Computed values

DFT-PBEsol gives a neutral interstitial hydrogen atom in layered hexagonal AlN (periodic cell with 48 atoms) a net magnetic moment of the simulation cell (spin only) of 0.998 Bohr magnetons and a highest spin moment of any atom of 0.219 Bohr magnetons.

DFT (LDA) gives lead substituting for indium (next to 4 As) in In$_{3}$PAs$_{2}$ (space group I$\bar{4}$m2, No. 119) (16.7% Pb-doped, under -1.5% (001) epitaxial strain) (remark: doubtful) a net magnetic moment of the simulation cell (spin only) of 0.000 Bohr magnetons and a highest spin moment of any atom of 0.000 Bohr magnetons.

DFT-PBEsol gives indium substituting for zinc (next to 4 Se) in MgZn$_{3}$S$_{2}$Se$_{2}$ (space group P3m1, No. 156) (1 out of 12) (remark: doubtful: the moment doesn't fit the electron count, so bands are partly filled on this k-mesh) a net magnetic moment of the simulation cell (spin only) of 0.667 Bohr magnetons and a highest spin moment of any atom of 0.152 Bohr magnetons.

DFT-r2SCAN gives gold substituting for lead in alpha-PbF$_{2}$ (1 out of 8) a net magnetic moment of the simulation cell (spin only) of 1 Bohr magnetons and a highest spin moment of any atom of 0.641 Bohr magnetons.